monoclinic zirconia, defect pair of nitrogen on the oxygen site and carbon on the oxygen site, charge +2, spin 1/2, on the O site with 3 Zr at a mean 2.09 Å and the O site with 3 Zr at a mean 2.09 Å, about C1 symmetry, nucleus: Zr with 5 O at 2.06 to 2.18 Å, 1 N at 2.28 Å and 1 C at 2.29 Å, 2.29 Å from the atom with the most spin; HSE06 hybrid DFT (remark: hardly checked against measurements for such a metal; much of the isotropic part may be the PAW potential's error; the isotropic part is numerically unsure by about 3 MHz; the orbital term is left out, and may be large; the isotropic part lacks core polarization); principal ⁹¹Zr hyperfine value (smallest in size): -6.84 MHz; principal ⁹¹Zr hyperfine value (middle in size): 35.7 MHz; principal ⁹¹Zr hyperfine value (largest in size): 50.4 MHz
amorphous In-Ga-Zn oxide (In:Ga:Zn = 1:1:4), O atom (bonded to 1 In, 1 Ga and 1 Zn; 3.35 Å from the defect) at an O vacancy (charge 0; the missing O was bonded to 1 In, 1 Ga and 2 Zn; nearest metals Ga at 1.6 Å, Zn at 1.7 Å, In at 2.1 Å, Zn at 2.6 Å and Ga at 3.3 Å); r2SCAN meta-GGA (remark: such values missed their lab check; a learned potential made the glass); quadrupole coupling C_Q of ¹⁷O: 4.93 MHz; field-gradient asymmetry η: 0.44
cobalt in #194, stretched along [0001] with all other stress components relaxed to a constant 4 GPa hydrostatic pressure, stress and strain in excess of their hydrostatic values; r2SCAN meta-GGA; true tensile stress (at 1% tensile strain): 3.59 GPa; true tensile stress (at 2.5% tensile strain): 8.51 GPa; true tensile stress (at 5% tensile strain): 16.2 GPa; true tensile stress (at 7.5% tensile strain): 22.2 GPa; true tensile stress (at 10% tensile strain): 27.1 GPa
β-silicon nitride, defect pair of a nitrogen-site vacancy and oxygen on the nitrogen site, N sites with 3 Si ligands, mean bond length 1.73 Å, and 3 Si ligands, mean bond length 1.74 Å, net spin moment 0 μB when the charge is -2 and 1 μB when it is -3; DD-r2SCAN (remark: such values missed their lab check); relaxation energy (charge -2, from the geometry of charge -3): 1.05 eV; Huang Rhys factor (charge -2, from the geometry of charge -3): 22; effective phonon energy (charge -2, along the -2/-3 configuration coordinate): 42 meV; relaxation energy (charge -3, from the geometry of charge -2): 1.01 eV; Huang Rhys factor (charge -3, from the geometry of charge -2): 21; effective phonon energy (charge -3, along the -2/-3 configuration coordinate): 42 meV
HfO2 in Pca21, F on O's site next to N on O's site, charge -1, spin 1/2, on the O site with 3 Hf at a mean 2.10 Å and the O site with 4 Hf at a mean 2.18 Å, about C1 symmetry, nucleus: O with 4 Hf at 2.11 to 2.21 Å, 2.14 Å from the atom with the most spin; HSE06 hybrid DFT (remark: this charge is never the stable one; the electron may be partly the host's own); net p spin on the atom (in its PAW sphere): 0.024 electrons
sphalerite-type Al0.75Sc0.25N with Mg and Si occupying 2.08% and 2.08% of the cation sublattice, respectively, fully relaxed, single Al34Sc12SiMgN48 SQS; r2SCAN meta-GGA (remark: not checked against measurements); energy relative to the wurtzite phase: 101.4 meV per formula unit
Mo(110), with half a layer of O in threefold hollows (2×1), band of the symmetric Mo-N stretch of NH bonded to two Mo and N (mixed with the skeletal bend at NH bonded to two Mo and N; one mode per cell) at the reacting site after the step N2H4 → NHNH2* + H* (N2H4 dissociates at a bond to H), 1.1 nm² cell; r2SCAN+rVV10 (remark: not checked against measurements; the product may have lower forms); infrared intensity (per cell, field normal to the surface): 1.2 km/mol
CH on Al/Co-terminated CoAl(110) with 14.3 preadsorbed Al atoms/nm², slab area 0.91 × 10⁻¹⁴ cm² per cell; rev-vdW-DF2 (remark: this method missed its lab check on clean surfaces; the surface itself rearranges); formation energy (against CH4(g) and H2(g)): 0.81 eV; change in adsorption energy from the clean surface (positive if weaker): -0.07 eV
the reaction CH3N* → CH2N* + H* on Al-terminated Ni2Al3(10-11); harmonic transition-state theory on rev-vdW-DF2 (remark: this method missed its lab check on barriers); log10 of the forward rate constant in s⁻¹ (200 °C): 5.5; log10 of the forward rate constant in s⁻¹ (300 °C): 6.8; log10 of the forward rate constant in s⁻¹ (400 °C): 7.7; log10 of the backward rate constant in s⁻¹ (300 °C, per site at unit coverages): 6.1
fluorine-on-oxygen substitutional defect in amorphous indium-gallium-zinc oxide (In:Ga:Zn molar ratio of 1:4:1), avg. over sites; HISS (remark: a learned potential made the glass; not checked against measurements; some of the neutral vacancies are shallow in r2SCAN, and may ionise in a larger cell); Fermi level, counted upwards from the conduction band minimum, at which the ion takes two electrons and parts into a neutral O vacancy and a distant ion (charge +1): -0.02 eV
non-crystalline In-Ga oxide of metal composition In:Ga = 1:5, O atom (bonded to 1 In and 2 Ga; to 1 In and 3 Ga without the defect; 2.66 Å from the defect) at an O vacancy holding one H (charge -1; as H on metal; the missing O was bonded to 3 Ga; nearest metals Ga at 2.0 Å, Ga at 2.2 Å, Ga at 2.2 Å, Ga at 3.4 Å and In at 3.5 Å); r2SCAN meta-GGA (remark: such values missed their lab check; a learned potential made the glass; it may ionize in a larger cell; metals trap two of the electrons, and in HSE06 such forms are almost never as stable as charge +1); quadrupole coupling C_Q of ¹⁷O: 6.19 MHz; field-gradient asymmetry η: 0.42
conversion of adsorbed 1,3-cyclohexadiene into cyclo[CH2CHCHCHCHCH]* and H* on Rh(111) precovered with 7.9 CO/nm², 1.01 nm² cell, chd: 1,3-cyclohexadiene; rev-vdW-DF2 (remark: this method missed its lab check on clean surfaces' barriers; the clean surface's value is doubtful); energy of the transition state less that on the clean surface, both relative to the gas: 0.58 eV